{"formula": "tetragonal Ru2TaTi(110) surface", "sg": "P4/mmm", "case": "4.3 Å film", "xc": "r2SCAN meta-GGA", "remark": "doubtful", "DOS near E_F (about ±0.2 eV) [states/eV per atom]": 0.727}
{"formula": "tetragonal As2BaMnNb(100) surface", "sg": "I-4m2", "case": "4.0 Å film", "xc": "GGA-PBE", "DOS near E_F (about ±0.2 eV) [states/eV per atom]": 0.477, "degree of spin polarisation around E_F [%]": -78.69, "highest spin moment of any atom [μB]": 3.592}
{"formula": "monoclinic rhodium silicide(010) surface", "sg": "P21/c", "case": "4.6 Å film", "xc": "DFT-LDA", "DOS near E_F (about ±0.2 eV) [states/eV per atom]": 0.444}
{"formula": "Ni2ZnGa", "sg": "P4/mmm", "case": "(110) surface, 10.1 Å film", "xc": "GGA-PBEsol", "DOS near E_F (about ±0.2 eV) [states/eV per atom]": 0.564}
{"formula": "CrCTe", "sg": "Pmn21", "case": "(100) surface, 6.8 Å film", "xc": "GGA-PBE", "DOS near E_F (about ±0.2 eV) [states/eV per atom]": 0.282, "degree of spin polarisation around E_F [%]": 93.95, "highest spin moment of any atom [μB]": 2.255}
{"formula": "Al2Ti", "case": "(010) slab, about 12 Å thick, with Ir for the outermost Al", "xc": "GGA-PBE", "DOS near E_F (about ±0.2 eV) [states/eV per atom]": 0.708}
{"formula": "orthorhombic manganese arsenide(001) surface", "sg": "Pnma", "case": "11.9 Å film", "xc": "rev-vdW-DF2", "DOS near E_F (about ±0.2 eV) [states/eV per atom]": 0.673, "degree of spin polarisation around E_F [%]": -31.61, "highest spin moment of any atom [μB]": 2.686}
{"formula": "monoclinic ordered SnTe0.5SSe0.5", "sg": "Cm", "case": "isolated sheet, 2 layers", "xc": "vdW-DF-cx", "DOS near E_F (about ±0.2 eV) [states/eV per atom]": 0.143}
{"formula": "α-thallium(0001) surface", "case": "13.9 Å film", "xc": "PBEsol+SOC", "DOS near E_F (about ±0.2 eV) [states/eV per atom]": 0.505}
{"formula": "trigonal AlCuNi(11-20) surface", "sg": "P3m1", "case": "5.3 Å film", "xc": "GGA-PBE", "DOS near E_F (about ±0.2 eV) [states/eV per atom]": 0.598}
{"formula": "MoReS4", "sg": "C2/m", "case": "sheet, 1 layer", "xc": "DFT-LDA", "DOS near E_F (about ±0.2 eV) [states/eV per atom]": 0.507}
{"formula": "rhombohedral zirconium monobromide", "sg": "R-3m", "case": "isolated sheet, 2 layers", "xc": "PBE+D3(BJ)", "remark": "doubtful", "DOS near E_F (about ±0.2 eV) [states/eV per atom]": 0.199}
{"formula": "molybdenum phosphide", "case": "(10-10) slab, about 14 Å thick", "xc": "BLYP", "DOS near E_F (about ±0.2 eV) [states/eV per atom]": 0.524}
{"formula": "TiTaGe2Si2", "sg": "F222", "case": "(110) surface, 6.3 Å film", "xc": "GGA-PBEsol", "DOS near E_F (about ±0.2 eV) [states/eV per atom]": 0.573}
{"formula": "palladium monosilicide", "case": "(001) slab, about 12 Å thick", "xc": "GGA-PBEsol", "DOS near E_F (about ±0.2 eV) [states/eV per atom]": 0.400}
{"formula": "D019 SnTi3(0001) surface", "case": "9.5 Å film", "xc": "GGA-PBE", "DOS near E_F (about ±0.2 eV) [states/eV per atom]": 1.530}
{"formula": "orthorhombic CGeSi2", "sg": "Pmn21", "xc": "GGA-PBEsol", "DOS near E_F (about ±0.2 eV) [states/eV per atom]": 0.184}
{"formula": "body-centered cubic molybdenum(110) surface", "case": "11.1 Å film", "xc": "r2SCAN meta-GGA", "DOS near E_F (about ±0.2 eV) [states/eV per atom]": 0.720}
{"formula": "Hg2Th", "case": "(11-20) slab, about 7 Å thick, with Zn for the outermost Hg", "xc": "r²SCAN+SOC", "DOS near E_F (about ±0.2 eV) [states/eV per atom]": 0.961}
{"formula": "hexagonal CoMn", "sg": "P-6m2", "xc": "WC", "DOS near E_F (about ±0.2 eV) [states/eV per atom]": 1.283, "average band velocity magnitude at E_F [10⁵ m/s]": 3.206}
{"formula": "tetragonal CuGeHf(001) surface", "sg": "I4/mmm", "case": "6.7 Å film", "xc": "GGA-PBEsol", "DOS near E_F (about ±0.2 eV) [states/eV per atom]": 0.363}
{"formula": "NiAs-type NiBi", "sg": "P63/mmc", "xc": "r2SCAN meta-GGA", "DOS near E_F (about ±0.2 eV) [states/eV per atom]": 0.599, "average band velocity magnitude at E_F [10⁵ m/s]": 6.550}
{"formula": "tetragonal lanthanum aluminum germanide", "sg": "I41md", "xc": "GGA-PBE", "remark": "doubtful", "DOS near E_F (about ±0.2 eV) [states/eV per atom]": 0.234}
{"formula": "AsCuS", "case": "(001) slab, about 11 Å thick", "xc": "PBE+D4", "DOS near E_F (about ±0.2 eV) [states/eV per atom]": 0.422}